Computed values

1. ordered K0.5Na0.5AgNO3F in Imm2, no. 44, (130) surface plane: r2SCAN (remark: perhaps lowered by a distortion) E_surf 0.22 J m⁻²
2. Mg2Si5N8 in Cc, no. 9, (310) surface plane: r2SCAN E_surf 2.31 J m⁻²
3. CrCoSi in Pnma, no. 62, (100) surface plane: r2SCAN (remark: may be polar) E_surf 2.62 J m⁻²
4. YSiO2N in Pnma, no. 62, (001) surface plane: r2SCAN E_surf 1.27 J m⁻²
5. KTlBr4 in Pnma, (010) surface: r²SCAN+rVV10 E_surf 0.19 J m⁻²
6. Rb3AsTeS3 in Pnma, no. 62, (001) surface plane: r2SCAN E_surf 0.19 J m⁻²
7. Zn2(SeO3)(SeO4) in P1, no. 1, (01-1) surface plane: r2SCAN E_surf 0.41 J m⁻²
8. SmCrCoSi2 in P4/nmm, no. 129, (103) surface plane: r2SCAN E_surf 1.60 J m⁻²